Computed values

formula  space group  theory  remark  result
TlZnBe3F9  P-6c2  r²SCAN  -  E_above_hull 0.0 meV per atom; cohesive energy Ec 4.74 eV/atom; mass density 4.17 g/cm³; energy of formation including the spin-orbit interaction -3.091 eV/atom
Nb3S6Sn  P63/mcm  r²SCAN  -  ε2 at 3 eV excluding the intraband (Drude) term 11; ε2 at 5 eV excluding the intraband (Drude) term 14
AuGe4Ir3La2  P-4m2  r²SCAN  -  hyperbolic window width 0.00 eV; average interband dielectric loss factor ε″ over the 800–2500 nm band 41
Br6LaRb3  P21/c  r2SCAN+rVV10  -  average Bader volume of Rb 29.5 Å³; average Bader volume of La 21.6 Å³; average Bader volume of Br 46.1 Å³
NaO4V2  Pmc21  r2SCAN+U shifted to the HSE06 gap  -  zero-frequency electronic refractive index 2.69; optical dielectric constant 7.22; refractive index at a wavelength of 589 nm 2.50; zero-frequency electronic birefringence Δn(0) 0.374; birefringence at 589 nm 0.657; photon energy at which the direct absorption coefficient reaches 1 μm⁻¹ 1.51 eV
alpha-MoSi2  -  r²SCAN  -  bare plasma frequency ωpl 2.32 eV; Fermi velocity vF (rms) 6.36 ×10⁵ m/s; λ × ρ0 58.8 ×10⁻¹⁶ Ω m²; minimum unscreened plasma frequency 2.15 eV; maximum Drude plasma frequency 2.64 eV; figure of merit ρλ along the optimal transport axis 50.1 ×10⁻¹⁶ Ω m²
BaPb5S6  C2/m  HSE06  -  computed electronic band gap 1.56 eV
B2Ca3Ni6Si  R-3m  r²SCAN  -  bulk elastic modulus 116 GPa
Ba2HfN4Pu  P4mm  r²SCAN  -  Pu atomic magnetic moment μ(Pu) 3.38 μ_B
Ni2SrZn2  Fddd  r²SCAN  -  ε2 at 0.5 eV excluding the intraband (Drude) term 77; ε2 at 0.75 eV excluding the intraband (Drude) term 41; ε2 at 1 eV excluding the intraband (Drude) term 37; ε2 at 1.25 eV excluding the intraband (Drude) term 28; ε2 at 1.5 eV excluding the intraband (Drude) term 23; ε2 at 2 eV excluding the intraband (Drude) term 15
Mn2NbO12V3  Pm  r2SCAN+U  -  conduction-band effective mass 4.80 m_0
BSc6Se5  C2/m  r²SCAN  -  N_3d(EF) of Sc in states/(eV·Sc atom) 0.88; N_2p(EF) of B in states/(eV·B atom) 0.060; N_4p(EF) of Se in states/(eV·Se atom) 0.054
BaF8Pm2  C2/m  r²SCAN  4f levels left out  computed electronic band gap 7.76 eV
As3FSr5  I4/mcm  r2SCAN+rVV10  -  rigidity modulus 26.6 GPa; elastic modulus 66.1 GPa; Poisson's coefficient ν 0.24; mass density 4.45 g/cm³; bulk modulus (K) 42.6 GPa; elastic anisotropy (universal index) 0.19
Ni2CuGa2  P4/mbm  r²SCAN  -  average Bader volume of Ni 12.2 Å³; average Bader volume of Cu 13.0 Å³; average Bader volume of Ga 12.2 Å³
Al4Co2O12Zn3  C2/m  r2SCAN + SOC  -  spin-splitting energy ΔE (VB) 0.00 meV; valence-band spin-splitting constant 0.00 eV Å; spin-splitting energy ΔE (CB) 0.00 meV; linear spin-splitting coefficient of the conduction band 0.00 eV Å